rev-vdW-DF2//r2SCAN+rVV10 gives the reaction Zr(NMe2)4 → Zr(NMe2)3* + NMe2* (Zr(NMe2)4 = tetrakis(dimethylamido)zirconium) at a full inhibitor layer of acetic acid (bound by AcOH + OH* → C2H3O2* + H2O; 4.5 per nm²), less one molecule per cell, on hydroxylated m-ZrO<sub>2</sub>(-111) with 4.5 bridging OH/nm² (slab cell with a surface area of 1.33 nm²) (remark: not checked against measurements; in the adsorbed product the ligand only bridges to the surface) a reaction energy from the separated reactants to the adsorbed products of 0.24 eV.

r2SCAN predicts that an unsupported 0.67-nm-thick nanosheet with (010) faces, made of NiSi (Pnma) (thickness: 4 atomic layers, top-side adsorbate: ordered O at 3.5 atoms/nm², temperature: 300 K, transport direction: [001]) (remark: not checked against measurements) has a ballistic Landauer conductance per width of 2.64 G₀/nm, an area-normalized ballistic conductance of 0.306 ×10¹⁵ S/m², a ballistic G/A as a fraction of the bulk value of 0.609, a CRTA conductivity divided by the bulk value at identical τ of 0.275 and a fraction of the adsorbate-free film's ballistic conductance along the same lattice direction of 0.626.

HSE06 gives interstitial O in amorphous In-Zn-O with an In/Zn atomic ratio of 1/5 (where at net charge 0 the defect is a peroxide dumbbell, its two O ends bound to Zn at 1.99/2.01/2.30 Å and 1.96/2.05 Å respectively) (remark: a learned potential made the glass; not checked against measurements, and a related check on crystals missed; a single hole may be bound too weakly; one site in one model) a (0/-) defect level below the bottom of the conduction band of -0.15 eV, a (-/2-) defect level below the bottom of the conduction band of 0.87 eV, a (0/-) defect level above the top of the valence band of 2.11 eV and a (-/2-) defect level above the top of the valence band of 1.08 eV.

r2SCAN predicts that an In atom (bonded to 5 O; 2.81 Å from the defect) at an O vacancy holding two H (charge 0; as two H on metals; the missing O was bonded to 1 In, 1 Ga and 2 Zn; nearest metals Zn at 2.0 Å, Zn at 2.0 Å, Ga at 2.5 Å, In at 2.8 Å and Zn at 3.1 Å) in amorphous indium gallium zinc oxide with an atomic ratio of In:Ga:Zn = 2:1:2 (remark: such values missed their lab check, which had only other elements; a learned potential made the glass; includes a lasting rearrangement of the glass; the sign means little, as η is near 1) has a ¹¹⁵In nuclear quadrupole coupling constant (C_Q) of 197 MHz and an asymmetry parameter η of the electric field gradient tensor of 0.95.

RPBE//r2SCAN+rVV10 predicts that the reaction Ge (adatom) + In (top layer) → Ge (top layer) + In (adatom) (an adatom's exchange into the top layer) on bare InN(11-20) (lateral cell area of 1.40 nm²) (remark: not checked against measurements) has a ΔE‡ of 0.64 eV and a backward barrier from an intermediate of 1.97 eV.

LDA + Landauer transport gives Mn substituting for Ni at the Σ3 (112)[1-10] symmetric tilt grain boundary in CsCl-type NiAl (areal solute density 4.98 atoms/nm²) (remark: the same calculation in r2SCAN missed its lab check on pure metals' clean boundaries; what a magnetic solute adds depends strongly on the functional; may not be converged) a spin-up specific resistance of 0.908 fΩ m² and a spin-down resistance-area product of 2.22 fΩ m².

r2SCAN gives an extra Al atom in amorphous MgSiO3 (charge 0, mean over cells' lowest sites) (remark: this method missed its lab check; a learned potential made the glass; charge or spin leaves the guest in some cells) a distance between Al and the closest atom of 1.77 Å.

harmonic transition-state theory on r2SCAN+rVV10//rev-vdW-DF2 predicts that Cl abstraction from adsorbed SiCl<sub>3</sub>OC(CH<sub>3</sub>)(CHC(CH<sub>3</sub>)(O)), giving SiCl<sub>2</sub>OC(CH<sub>3</sub>)(CHC(CH<sub>3</sub>)(O))* + Cl*, on Si-terminated NiSi<sub>2</sub>(111) (remark: the same calculation in rev-vdW-DF2 missed its lab check on barriers; a lower, chelated state may have been missed) has a base-10 logarithm of the forward reaction rate constant in s⁻¹ at 200 °C of 1.3, a base-10 logarithm of the forward reaction rate constant in s⁻¹ at 300 °C of 3.2 and a base-10 logarithm of the forward reaction rate constant in s⁻¹ at 400 °C of 4.6.